First-principles data

According to DFT-PBEsol, neutral interstitial Al in ordered In0.5Ga0.125Al0.375N [Pm] (32-atom simulation cell, with respect to the elemental phases) has an E_form of 3.45 eV. At the DFT-PBEsol level, neutral antisite Pt on the Hf sublattice in AgPt2Hf [P4/mmm] (32-atom simulation cell, with respect to the elemental phases) shows an E_form of 2.92 eV. According to DFT-r2SCAN, a neutral Hf interstitial in Hf5In3 [P63/mcm] (32-atom cell, In-rich) has an E_form of 2.65 eV. At the TM level, neutral antisite S on the Se sublattice in VW3S6Se2 [Imm2] (24-atom simulation cell, with respect to the elemental phases) (remark: doubtful: it includes the strain energy of another functional's geometry) shows an E_form of -0.47 eV. At the DFT-r2SCAN level, neutral antisite Se on the Pb sublattice (site 2 of 3) in SnPb3SSe3 [R3m] (32-atom simulation cell, with respect to the elemental phases) shows an E_form of 2.58 eV. At the DFT-PBEsol level, a neutral Ge vacancy (site 2 of 4) in SnSi5C2Ge4 [P1] (24-atom cell, from the pure elements) shows an E_form of -0.75 eV. At the DFT-HSE06 level, a neutral Co vacancy in TaRuCo [P63/mmc] (36-atom cell, from the pure elements) (remark: doubtful: it includes the strain energy of another functional's geometry) shows an E_form of 0.53 eV. At the PET-OMat-S (machine-learned potential) level, a neutral C interstitial in SrMgCu2 [P63/mmc] (32-atom cell, from the pure elements) shows an E_form of 1.85 eV. At the PET-OMat-S (machine-learned potential) level, a neutral Sn vacancy in YNbSn [P4/nmm] (24-atom cell, from the pure elements) shows an E_form of 3.38 eV. According to AM05, a neutral Fe vacancy in ZnFe4W [F-43m] (24-atom simulation cell, with respect to the elemental phases) (remark: doubtful: it includes the strain energy of another functional's geometry) has an E_form of 2.49 eV. At the DFT-PBEsol level, a neutral Li interstitial in GdH3 [P-3c1] (supercell of 24 atoms, under gadolinium-rich conditions) shows an E_form of 0.28 eV. At the DFT-PBEsol level, neutral interstitial S in ordered Hg0.75Zn0.25S [P-43m] (32-atom simulation cell, with respect to the elemental phases) shows an E_form of 1.44 eV. At the AM05 level, a neutral In vacancy (site 5 of 7) in In7N2P2Sb3 [R3m] (42-atom simulation cell, with respect to the elemental phases) (remark: doubtful: it includes the strain energy of another functional's geometry) shows an E_form of 1.41 eV. At the DFT-r2SCAN level, a neutral Ti-on-V antisite in ZrTi2VN4 [F222] (32-atom cell, from the pure elements) (remark: doubtful: it includes the strain energy of another functional's geometry) shows an E_form of -1.10 eV. According to DFT-PBEsol, neutral interstitial Au in In4Au3 [C2/m] (supercell of 28 atoms, under gold-rich conditions) has an E_form of 0.25 eV. At the rVV10 level, neutral antisite Zr on the Hf sublattice (site 4 of 4) in ordered Hf0.8Zr0.2S0.2Se1.8 [P3m1] (45-atom simulation cell, with respect to the elemental phases) shows an E_form of -0.11 eV. At the N12 level, neutral antisite Ru on the Zr sublattice in RuZr4 [I4/m] (supercell of 25 atoms, under ruthenium-rich conditions) (remark: doubtful: it includes the strain energy of another functional's geometry) shows an E_form of 0.08 eV. According to WC, a neutral Na vacancy in Na2CsH2F [Immm] (30-atom simulation cell, with respect to the elemental phases) (remark: doubtful: it includes the strain energy of another functional's geometry) has an E_form of 2.81 eV. According to DFT-PBEsol, neutral antisite Zn on the Cu sublattice (site 3 of 3) in ZnCu5Pt2 [Pbam] (32-atom simulation cell, with respect to the elemental phases) has an E_form of -0.58 eV. At the PET-OMAD-S+D3(BJ) (machine-learned potential) level, neutral interstitial Ge in PtHfGe [Pnma] (24-atom simulation cell, with respect to the elemental phases) shows an E_form of 5.78 eV. According to DFT-r2SCAN, a neutral Lu vacancy in Al2LuLaO6 [Imm2] (40-atom simulation cell, with respect to the elemental phases) has an E_form of 12.76 eV. At the DFT-PBEsol level, neutral interstitial C in Hf4GeC2S [P-6m2] (32-atom simulation cell, with respect to the elemental phases) shows an E_form of 1.17 eV. At the PET-OMat-S (machine-learned potential) level, a neutral Ge vacancy in Pd6Ge2S [P31m] (27-atom cell, from the pure elements) shows an E_form of 1.75 eV. At the DFT (LDA) level, a neutral Zn vacancy (next to 1 Se and 3 Te) in Zn2CdSe2Te [P3m1] (24-atom simulation cell, with respect to the elemental phases) (remark: doubtful: it includes the strain energy of another functional's geometry) shows an E_form of 2.21 eV.